DFT results

Q: What does r2SCAN+rVV10 give for Na3MnTi2Te6 in C2/m?
A: The shortest Ti–Te bond length is 2.75 Å, the shortest Mn–Te bond length is 2.84 Å and the shortest Na–Te bond length is 3.08 Å.

Task: estimate the r²SCAN result for BiCo2GaS6 in P2_1/m.
Answer: shortest Co–S bond length 2.22 Å, shortest Ga–S bond length 2.25 Å and shortest Bi–S bond length 2.61 Å

Q: What does r²SCAN give for Ta2Cr3Al in R-3m?
A: The first-neighbor distance r(Cr–Cr) is 2.41 Å, the shortest Cr–Al bond length is 2.51 Å and the shortest Ta–Al bond length is 2.84 Å.

Task: estimate the r²SCAN result for CuGa2MgPt4 in R-3m.
Answer: shortest Pt–Cu bond length 2.61 Å, shortest Pt–Ga bond length 2.62 Å and shortest Mg–Pt bond length 2.67 Å

Q: What does r²SCAN give for Mn2Pd5V in Pbam?
A: The shortest V–Pd bond length is 2.66 Å and the shortest Mn–Pd bond length is 2.70 Å.

Task: estimate the r²SCAN result for Ir2Ni3Rh4 in C2/m.
Answer: first-neighbor distance r(Rh–Rh) 2.54 Å, shortest Ni–Rh bond length 2.60 Å and shortest Rh–Ir bond length 2.63 Å

Q: What does r2SCAN+rVV10 give for Po2RaTl2 in R-3m?
A: The shortest Tl–Po bond length is 3.33 Å and the shortest Ra–Po bond length is 3.64 Å.

Q: What does r²SCAN give for TaRu6Al5 in Cmmm?
A: The shortest Ru–Al bond length is 2.57 Å and the shortest Ta–Ru bond length is 2.64 Å.

Task: estimate the r2SCAN+rVV10 result for C26H24CoF2N8O10 in P-1.
Answer: shortest Co–O bond length 2.06 Å

Q: What does r²SCAN give for Ca2KN4Re in Pmn2_1?
A: The shortest Re–N bond length is 1.81 Å, the shortest Ca–N bond length is 2.33 Å and the shortest K–N bond length is 2.77 Å.

Task: estimate the r²SCAN result for orthorhombic langbeinite-type Cd2K2O12S3.
Answer: shortest S–O bond length 1.47 Å, shortest Cd–O bond length 2.24 Å and shortest K–O bond length 2.67 Å

Q: What does r2SCAN+rVV10 give for KSe4TaTl2 in I-42m?
A: The shortest Ta–Se bond length is 2.40 Å, the shortest Tl–Se bond length is 3.19 Å and the shortest K–Se bond length is 3.30 Å.

Task: estimate the r²SCAN result for WFe3Ir4 in C2/m.
Answer: shortest Fe–Ir bond length 2.63 Å and shortest W–Ir bond length 2.65 Å

Task: estimate the r²SCAN result for IrLiSnZr in F-43m.
Answer: shortest Li–Sn bond length 2.80 Å, shortest Li–Zr bond length 2.80 Å and shortest Zr–Ir bond length 2.80 Å

Q: What does r²SCAN give for K4O12Pu3Sr in Im-3m?
A: The shortest Pu–O bond length is 1.89 Å, the shortest Sr–O bond length is 2.41 Å and the shortest K–O bond length is 3.04 Å.

Task: estimate the r²SCAN result for Ba2NbS6V in C2/m.
Answer: shortest V–S bond length 2.39 Å, shortest Nb–S bond length 2.43 Å and shortest Ba–S bond length 3.17 Å